DFT results

r²SCAN shifted to the HSE06 gap run on BiMgAtO6 (P312) finished: static refractive index n(0) = 2.50, high-frequency dielectric constant = 6.25, RI at 589 nm = 2.39, birefringence in the long-wavelength limit = 0.029, birefringence Δn at 589 nm = 0.246, direct optical absorption onset E_onset at 1 μm⁻¹ = 1.22 eV
r²SCAN shifted to the HSE06 gap run on TlHCO2 (Pnna) finished: static refractive index n(0) = 1.84, high-frequency dielectric constant = 3.39, RI at 589 nm = 1.89, birefringence in the long-wavelength limit = 0.072, birefringence Δn at 589 nm = 0.078, Abbe value = 24
r²SCAN+rVV10 shifted to the HSE06 gap run on C₄H₆ClLiN₂ (Pca2₁) finished: static refractive index n(0) = 1.56, high-frequency dielectric constant = 2.43, RI at 589 nm = 1.58, birefringence in the long-wavelength limit = 0.186, birefringence Δn at 589 nm = 0.198, Abbe value = 47
r²SCAN+rVV10 shifted to the HSE06 gap run on PdCs₂Se₂ (Immm) finished: static refractive index n(0) = 2.40, high-frequency dielectric constant = 5.75, RI at 589 nm = 2.67, birefringence in the long-wavelength limit = 0.635, birefringence Δn at 589 nm = 0.995, direct optical absorption onset E_onset at 1 μm⁻¹ = 2.57 eV
r²SCAN shifted to the HSE06 gap run on NpAg₂Tl₂S₄ (C2/m) finished: static refractive index n(0) = 2.74, high-frequency dielectric constant = 7.53, RI at 589 nm = 3.23, birefringence in the long-wavelength limit = 0.137, birefringence Δn at 589 nm = 0.436, direct optical absorption onset E_onset at 1 μm⁻¹ = 2.06 eV
r²SCAN shifted to the HSE06 gap run on IrAmNaH₆ (F4̄3m) finished: static refractive index n(0) = 2.47, high-frequency dielectric constant = 6.12, RI at 589 nm = 2.06, direct optical absorption onset E_onset at 1 μm⁻¹ = 1.23 eV, theoretical E_onset − E_g = 0.01 eV, direct optical absorption onset E_onset at 10 μm⁻¹ = 1.43 eV
r²SCAN shifted to the HSE06 gap run on Sm₂Te₄O₁₁ (C2/c) finished: static refractive index n(0) = 2.07, high-frequency dielectric constant = 4.28, RI at 589 nm = 2.12, birefringence in the long-wavelength limit = 0.226, birefringence Δn at 589 nm = 0.252, Abbe value = 27
r²SCAN+rVV10 shifted to the HSE06 gap run on CrCoRb₂Se₄ (Fddd) finished: static refractive index n(0) = 2.65, high-frequency dielectric constant = 7.03, RI at 589 nm = 2.60, birefringence in the long-wavelength limit = 0.807, birefringence Δn at 589 nm = 0.683, direct optical absorption onset E_onset at 1 μm⁻¹ = 1.28 eV
r²SCAN+U shifted to the HSE06 gap run on NiV₃P₆O₂₄ (P1) finished: static refractive index n(0) = 2.21, high-frequency dielectric constant = 4.90, RI at 589 nm = 2.62, birefringence in the long-wavelength limit = 0.136, birefringence Δn at 589 nm = 0.376, direct optical absorption onset E_onset at 1 μm⁻¹ = 1.97 eV
r²SCAN shifted to the HSE06 gap run on Ce₂SrS₄ (I4̄2d) finished: static refractive index n(0) = 2.32, high-frequency dielectric constant = 5.39, RI at 589 nm = 2.40, birefringence in the long-wavelength limit = 0.012, birefringence Δn at 589 nm = 0.012, Abbe value = 22
r²SCAN shifted to the HSE06 gap run on VNaTeO₅ (P2₁/c) finished: static refractive index n(0) = 2.03, high-frequency dielectric constant = 4.11, RI at 589 nm = 2.09, birefringence in the long-wavelength limit = 0.076, birefringence Δn at 589 nm = 0.075, Abbe value = 23
r²SCAN+U+rVV10 shifted to the HSE06 gap run on Cs4CaMn3Cl12 (Im-3m) finished: static refractive index n(0) = 1.75, high-frequency dielectric constant = 3.06, RI at 589 nm = 1.78, Abbe value = 42, direct optical absorption onset E_onset at 1 μm⁻¹ = 5.76 eV, theoretical E_onset − E_g = 0.23 eV